First-principles data

The band of the symmetric stretch of H bonded to Mo and Si (mixed with the antisymmetric stretch of H bonded to Mo and Si; 2 modes per cell) at the reacting site before the step SiH3* → SiH2* + H* (earlier: SiH4 dissociates at its bond to H) on clean Mo(110) (cell covering 1.1 square nanometres) was studied in rev-vdW-DF2 (remark: such values missed their lab check in r2SCAN+rVV10), where its harmonic wavenumber (intensity-weighted mean) equals 1462 cm-1.
Within r2SCAN+rVV10, a gain peak (mostly the bend of NH bonded to two Si; the lower in wavenumber of 2 such) in the infrared difference spectrum (after less before, reacting groups only, field normal to the surface, 20 cm-1 line width) of the step N-H* + SiCl4 → N-SiCl3* + HCl on β-Si3N4(0001) with 6.0 NH2 and 6.0 NH per nm² (1.5 nm² cell) (remark: such values missed their lab check in r2SCAN+rVV10; the product may have lower forms) is found to have a harmonic wavenumber of 1176 cm-1.
Within DFT (r2SCAN), the P-P pair (P_In–P_In) in InP (charge +2, Cs symmetry, local vibrational mode: the 5th highest of 12 found about its light atoms) (remark: the defect has a further local mode, which wasn't calculated; further local modes may be missing; may depend on the cell's size and k-points) is found to have a harmonic wavenumber of 371 cm-1.
Within rev-vdW-DF2, the band of the Al-O stretch of OH bonded to two Al (mixed with the bend of OH bonded to two Al; one mode per cell) at the reacting site after the step O-H* + SiPh(OMe)3 → O-SiPh(OMe)2* + MeOH on hydroxylated α-Al2O3(0001), with 15.3 bridging OH per nm² (1.4 nm² cell) (remark: such values missed their lab check in r2SCAN+rVV10; the product may have lower forms; less sure, as it couples to atoms that were held) is found to have a harmonic wavenumber of 691 cm-1.